DFT results

When the (100) surface of VS2 in P42/mnm (8.5 Å film) is calculated with PBEsol, the γ_surf is 0.57 J m⁻².
When W2MoSi6(001) in #69 (20.4 Å thick film) is calculated with PBEsol, the γ_surf is 2.56 J m⁻².
When Nb2AlC MAX phase(10-10) in #194 (13.5 Å thick film) is calculated with r2SCAN (remark: doubtful: it includes the strain energy of another functional's geometry), the γ_surf is 2.98 J m⁻².
We ran SevenNet-l3i5 (machine-learned potential) on CdHfO3(001) in #12 (21.2 Å thick film) and found that its γ_surf is 0.85 J m⁻².
We ran PW91 on the (001) surface of SeS in P4/mmm (13.7 Å film) (remark: doubtful: it includes the strain energy of another functional's geometry) and found that its γ_surf is 0.06 J m⁻².
When AlInO3(10-10) in #194 (5.7 Å thick film) is calculated with PBE, the γ_surf is 0.76 J m⁻².
When LiAg(10-10) in #194 (5.1 Å thick film) is calculated with PBE, the γ_surf is 0.64 J m⁻².
We ran PBEsol on Pt2GeSi(010) in #11 (5.5 Å thick film) and found that its γ_surf is 1.52 J m⁻².